Within LAK on r²SCAN geometries, a Ga atom (neighbours O at 1.83, 1.85 and 1.87 Å; nearest metal Zn at 2.68 Å; 1.53 Å from the defect) with the most spin in its sphere at an O vacancy (charge +1; the missing O was bonded to 1 Ga and 3 Zn; nearest metals Ga at 1.5 Å, Zn at 1.9 Å, Zn at 2.2 Å, Zn at 2.3 Å and Zn at 3.4 Å) in amorphous Ga-Zn oxide (Ga:Zn = 1:5) (remark: a learned potential made the glass; this form is never the stable one in HSE06) is found to have a site-projected s spin magnetisation (PAW sphere) of 0.058 electrons, an on-site p spin magnetisation within the PAW radius of 0.098 electrons and a d-orbital spin population in the atom's PAW sphere of 0.011 electrons.
dissociation of adsorbed AlCl$_{2}$ into AlCl* and Cl* on Al-terminated Al$_{3}$Ta(110) was studied in RPBE//rev-vdW-DF2 (remark: this method puts whole depositions too far uphill), where its Δ$_{r}$E for separately adsorbed species equals 0.45 eV.
Within r²SCAN+rVV10, the etch step *HfF2 + HF(g) → *HfF2-F + H (on 1 O) (HF splitting its H-F bond) on fluorinated monoclinic HfO2(001), with 7.6 bridging F per nm² (surface unit cell of 1.06 nm²) (remark: the surface is metastable, as it has a lower form) is found to have a ZPVE correction to ΔE$_{rxn}$ (product relative to separated reactants) of 0.10 eV.
Within DFT (LDA), polar orthorhombic (Pca21) HfO$_{2}$ with Si on 6.25% of the cation sites ((111)-oriented film, ε = -2% (biaxial), one Hf$_{30}$Si$_{2}$O$_{64}$ special quasirandom structure, monodomain, x1 along the long cell axis, x3 along P referenced to fluorite) (remark: not checked against measurements) is found to have a stiffness matrix element C11 of 402 GPa, a stiffness matrix element C22 of 412 GPa, a stiffness matrix element C33 of 403 GPa, a stiffness matrix element C23 of 153 GPa, a stiffness matrix element C13 of 141 GPa and a stiffness matrix element C12 of 174 GPa.
Within optB88-vdW//rev-vdW-DF2, CCHCH$_{2}$CCCH$_{2}$CH$_{2}$CO on Ir(211) (remark: the same calculation in rev-vdW-DF2 missed its lab check) is found to have a formation energy relative to CH$_{4}$(g), H$_{2}$O(g) and H$_{2}$(g) of 6.59 eV.
An In atom (bonded to 5 O; to 6 O without the defect; 2.42 Å from the defect) at an O vacancy (charge +2; the missing O was bonded to 1 In, 1 Ga and 2 Zn; nearest metals Zn at 2.4 Å, In at 2.4 Å, Zn at 2.6 Å, Ga at 2.8 Å and Ga at 3.6 Å) in amorphous In-Ga-Zn oxide (In:Ga:Zn = 1:1:2) was studied in LAK on r²SCAN geometries (remark: such values missed their lab check, which had only other elements; a learned potential made the glass; includes a lasting rearrangement of the glass), where its C_Q(¹¹⁵In) equals -335 MHz.
Within LAK + Boltzmann transport with a constant mean free path, Mg2Ir5B2As in P4/mbm (r2SCAN structure) (remark: not checked against measurements) is found to have a Δρ$_{⊥}$/ρ$_{0}$ (orbital, averaged over three axes, Bλ = 100 T·nm) of 4.3 %, a Δρ$_{⊥}$/ρ$_{0}$ (orbital, averaged over three axes, Bλ = 1000 T·nm) of 75 %, an orbital magnetoresistance with field parallel to current (average of three axes, B times mean free path = 100 T nm) of 3.3 % and an orbital magnetoresistance with field parallel to current (average of three axes, B times mean free path = 1000 T nm) of 44 %.
Within DFT (r2SCAN), a Zn atom (bonded to 4 O at 1.91 to 2.03 Å) (the 3rd highest in coupling of 3 such) in amorphous InZnO_x (In/Zn = 1/1) (defect-free, melt-quenched sample 1) (remark: such values missed their lab check; a learned potential made the glass) is found to have an electric quadrupole interaction constant C_Q(⁶⁷Zn) of -18.1 MHz and a η (EFG) of 0.60.
Within DFT (r2SCAN), wurtzite GaN containing 8.33 at.% boron relative to total cations ((0001) growth plane, +1% biaxial strain, disorder represented by a single quasi-random Ga$_{44}$B$_{4}$N$_{48}$ supercell) (remark: not checked against measurements) is found to have a k_t² of 1.2 %.
Within LAK on r²SCAN geometries, a Ga atom (neighbours O at 1.90, 1.92, 1.96 and 1.99 Å; H at 1.74 Å; nearest metal In at 3.07 Å; 1.74 Å from the defect) at an O vacancy holding one H (charge +1; as H on metal; the missing O was bonded to 3 In and 1 Ga; nearest metals Ga at 1.8 Å, In at 2.2 Å, In at 2.3 Å, In at 2.3 Å and In at 3.4 Å) in amorphous In-Ga-Zn-O (In:Ga:Zn = 5:1:3) (remark: such values missed their lab check; a learned potential made the glass; the sign means little, as η is near 1) is found to have a ⁷¹Ga C_Q of -22.1 MHz and a η (EFG) of 0.92.
Within binary-encounter-Bethe (BEB) theory on Hartree-Fock orbitals with an ωB97M-V threshold, gaseous RhH2F (name: fluorodihydridorhodium) (remark: not checked against measurements; Hartree-Fock's electronic state may differ from DFT's; a species has a lower, rearranged form) is found to have a maximum total electron-impact ionization cross section of 7.03 Å² and an electron energy at which the ionization cross section peaks of 92 eV.
a free-standing (001) film of 16 cation layers cut from rutile (P42/mnm) TiO2 (bare) was studied in one-shot HSE06 on r²SCAN+rVV10 orbitals and geometries (remark: not checked against measurements; one-shot gaps come out too wide in this compound; the k-mesh can miss a band edge), where its electron affinity from the bulk CBM, averaged over both surfaces equals 2.83 eV.
The reaction O-[C5H13O2Si]* + Hf(NMe2)4 → O-Hf(NMe2)3* + [C5H13O2Si]NMe2 (Hf(NMe2)4 = tetrakis(dimethylamido)hafnium) at a full inhibitor layer of trimethoxy(propyl)silane (bound by Si(nPr)(OMe)3 + H* → SiC5H13O2* + CH4O; 2.8 per nm²), less one molecule per cell, on amorphous SiO$_{2}$ with 4.1 OH/nm² (1.45 nm² surface unit cell) was studied in ωB97M-V//r²SCAN+rVV10 (remark: not checked against measurements; one patch of a glass that a learned potential made; the slab has a lower form), where its energy change of reaction from isolated reactants to adsorbed products equals -0.49 eV and its ΔE$_{rxn}$ (separated reactants → separated products) equals -0.62 eV.
the D513 Ni2Al3(11-20) / 7 atomic planes of N-terminated rock-salt TiN(111) / D513 Ni2Al3(11-20) junction (bottom-up layer order, 3:14:3 surface meshes in the common cell, largest strain 4.1%, in-plane misorientation of close-packed rows 17° between layers 1 and 2 and 17° between layers 2 and 3) was studied in RPBE (remark: the same calculation in r2SCAN missed its lab check; an idealized interface; a lower structure may exist), where its adhesive work between TiN and the Ni$_{2}$Al$_{3}$ above it equals 2.60 J/m^2.
A substitutional Si impurity at the Ga site ($\mathrm{Si_{Ga}}$) in cubic gallium antimonide (charge state +1) was studied in hybrid DFT (HSE06), where its d_Si–Sb (4 nearest Sb) equals 2.61 Å and its longitudinal force constant Φ$_{L}$(Si–Sb) for the 4 Sb atoms nearest to Si equals 5.7 eV/Å².
Within rev-vdW-DF2, a single Sb_Mo defect on a site 0.7 Å under the stepped (321) surface of Mo (remark: this method missed its lab check on pure metals) is found to have a Sb-on-Mo defect formation energy E$_{f}$ (chemical potentials: gas-phase SbH$_{3}$ − 3/2 H$_{2}$ for Sb, elemental solid for Mo) of -3.08 eV and a ΔE$_{seg}$ (this site minus the equivalent site at 4.0 Å depth) of -2.50 eV.
Within TASK on r²SCAN geometries, SnO$_{2}$ (P42/mnm) heavily doped with Br to 1.7×10²¹ cm⁻³ (3.12% substitution of O) (periodic array of neutral dopants, at the undoped r2SCAN lattice, site symmetry m, no spin-orbit coupling) (remark: not checked against measurements; another form is close in energy, and other methods may prefer it) is found to have a ΔE$_{VBM}$ (doped minus undoped, host cores aligned) of -0.015 eV, a retained spectral weight at the valence band maximum (VBM) of 81 %, a bromine character of the valence band edge of 6.1 %, an energy shift of the bottom of the conduction band on doping, with the cores of the host atoms lined up of -0.077 eV, a Bloch spectral weight of the CB edge of 96 % and a Br share of the CB edge of 1.9 %.
gaseous ZrCl2(OH)⁻ (singlet, anion of: dichloro(hydroxo)zirconium) was studied in B2GP-PLYP-D3(BJ)//ωB97X-D3(BJ), where its E$_{el}$(S = 1) − E$_{el}$(S = 0) equals 0.33 eV.
cyclo[CH(SiI$_{3}$)CHCHCHCH](ads) → cyclo[CH(SiI$_{2}$)CHCHCHCH](ads) + I(ads) over Si-terminated CoSi$_{2}$ (111) was studied in rev-vdW-DF2, where its d(Si–I) at the transition state for the bond being cleaved equals 2.87 Å, its magnitude of the imaginary frequency at the transition state in the rigid-slab approximation equals 30 cm⁻¹, its q$_{ads}$(TS), net Bader charge equals -0.45 e and its zero-point vibrational energy correction to the forward reaction barrier equals -0.03 eV.
Within DFT-PBEsol, nickel disilicide(113) surface (CaF2 type, unreconstructed, vicinal of (111), intact Si-Ni-Si terrace layer, 2nd lowest-energy edge (PBEsol, midpoint μ), min. CN = 5 at Si, ΔN_Si = +1 per period vs. bulk + terraces) (remark: not checked against measurements) is found to have a work function of 4.75 eV.
the gas-phase dissociative ionization e⁻ + InHMe → InMe⁺ + H + 2 e⁻ was studied in B2GP-PLYP-D3(BJ)//ωB97X-D3(BJ) (remark: not checked against measurements), where its thermochemical threshold E$_{th}$(0 K) equals 8.57 eV.
Within LAK on r²SCAN geometries, a Ga atom (bonded to 4 O; 1.72 Å from the defect) at an O vacancy (charge +2; the missing O was bonded to 3 Ga; nearest metals Ga at 1.7 Å, Ga at 2.1 Å, Ga at 2.2 Å, Ga at 2.4 Å and Ga at 3.2 Å) in amorphous In-Ga oxide (In:Ga = 1:5) (remark: such values missed their lab check; a learned potential made the glass) is found to have a ⁷¹Ga C_Q of -16.7 MHz.
the metathesis reaction In(CH$_{3}$)$_{3}$ + SiCl$_{4}$ → In(CH$_{3}$)$_{2}$Cl + SiCl$_{3}$CH$_{3}$ in the gas phase was studied in PBE0-D3(BJ)//ωB97X-D3(BJ) (remark: not checked against measurements), where its activation enthalpy ΔH‡ at 298 K for the singlet pathway from isolated reactants equals 88.2 kJ/mol.
Within r²SCAN + defect scattering theory, a Cu-site vacancy ($\mathrm{V_{Cu}}$) in Cu$_{2}$Al$_{3}$ in P$\bar{3}$m1, no. 164 (remark: not checked against measurements) is found to have an orientationally averaged specific residual resistivity (dilute limit) of 3.98 μΩ cm per at.%, a dρ_0,a/dc (c → 0) of 3.89 μΩ cm per at.% and a Δρ$_{0}$,c per at.% in the dilute limit of 4.16 μΩ cm per at.%.
HF-assisted hydrolysis of the Si–O bond in the SiO$_{2}$ cluster model Si(OH)$_{3}$-OSi(OH)$_{3}$ in aqueous solution (explicit solvation by 3 further H2O, 1 mol dm⁻³ etchant, by an associative mechanism) was studied in LC-ωPBE-D3(BJ)/SMD//B3LYP-D4 (remark: this method missed its lab check; the change with temperature is unreliable), where its common logarithm of the transition-state theory (TST) rate per bond per second in 1 molar etchant at 80 °C equals -2.1.
Within transition-state theory on rev-vdW-DF2//r²SCAN+rVV10, the reaction AlCH3(g) + H* → AlH(CH3)* (insertion in a surface bond) at a surface Si atom at a step's edge on 4H-SiC(000$\bar{1}$) with bilayer steps and an adsorbed H layer (surface cell area 2.62 nm²) (remark: not checked against measurements) is found to have a log10 of the gas-surface reaction rate in s⁻¹ per free site at a reactant gas pressure of 1 Torr and 1100 °C of -0.5, a log10 of the gas-surface reaction rate in s⁻¹ per free site at a reactant gas pressure of 1 Torr and 1350 °C of 0.1, a log10 of the gas-surface reaction rate in s⁻¹ per free site at a reactant gas pressure of 1 Torr and 1600 °C of 0.5 and a common logarithm of the rate constant in s⁻¹ for the adsorbed reactant to cross the barrier at 1100 °C of 7.7.
Within r²SCAN+rVV10//rev-vdW-DF2, dissociation of adsorbed SiI$_{3}$N(CH$_{3}$)$_{2}$ into SiI$_{2}$N(CH$_{3}$)$_{2}$* and I* on Si-terminated Mo$_{3}$Si(110) (remark: the same calculation in rev-vdW-DF2 missed its lab check; an adsorbate has partly split; DFT didn't follow the whole path) is found to have an E$_{a}$ from the adsorbed reactant of 0.32 eV.
Within DFT (LDA), polar Pca2₁ ZrO$_{2}$ containing La on 12.5% of cation sites together with compensating O-site vacancies on 3.12% of O sites (zero pressure, one Zr$_{28}$La$_{4}$O$_{62}$ SQS) (remark: not checked against measurements; the polar phase is strongly distorted) is found to have a B$_{VRH}$ of 209 GPa and a Hill shear modulus, G$_{H}$ of 82 GPa.
Within hybrid DFT (HSE06), a pair made of a substitutional N impurity at the O site and an O-site vacancy ($\mathrm{N_{O}}$–$\mathrm{V_{O}}$) in θ-aluminum oxide (ground-state structure at each charge state q) (remark: not checked against measurements) is found to have a relaxation volume in charge state +1 with the Fermi level at the valence band maximum of 3.4 Å3, a relaxation volume in charge state +1 with the Fermi level at the conduction band minimum of 10.6 Å3, a change in formation energy per unit tensile biaxial strain in the (001) plane for charge state +1 with the Fermi level at the valence band maximum of 2 meV/% and a dE_f/dε (uniaxial stress ∥ [100], tensile ε > 0, q = +1, E$_{F}$ = E$_{VBM}$) of -5 meV/%.
Within r²SCAN-D4//ωB97X-D3(BJ), dissociative ionization of gaseous VCl$_{3}$(NCO) by electron impact to give VCl$_{3}$ + NCO⁺ + 2 e⁻ (remark: not checked against measurements) is found to have a thermochemical threshold E$_{th}$(0 K) of 15.27 eV.
Within scalar-relativistic CCSD(T), an isolated system of two neutral zirconium atoms (lowest-lying state found, measured from the free-atom dissociation limit) (remark: not checked against measurements) is found to have an interatomic potential at 0.3 Å of 9837.8 eV, an interatomic potential at 0.5 Å of 2389.3 eV, an interatomic potential at 0.6 Å of 1315.3 eV, an interatomic potential at 0.7 Å of 790.0 eV, an interatomic potential at 0.8 Å of 494.7 eV and an interatomic potential at 0.9 Å of 312.4 eV.
Within r²SCAN+rVV10//rev-vdW-DF2, the decomposition of adsorbed Rh(acac)(CO)$_{2}$ to adsorbed Rh(CO)$_{2}$ and adsorbed acetylacetonate on the (211) surface of rhodium (acac: acetylacetonate) (remark: the same calculation in rev-vdW-DF2 missed its lab check; the slab's lower magnetic state isn't used) is found to have an E$_{a}$ from the adsorbed reactant of 0.34 eV and an energy of the activated complex relative to the reactant in the gas phase of -4.43 eV.